DFT results

crystal  space group  system  method  result
Zr2S3Te  P3m1  -  HSE06 hybrid DFT  density of electronic states g(E) within roughly 0.2 eV on either side of the Fermi level 0.144 states/eV per atom
Al2Ga2N3Sb  P3m1  under 5 GPa  PET-OMat-S (machine-learned potential)  lowest zone-centre optic mode frequency (negative when imaginary) 24.16 cm-1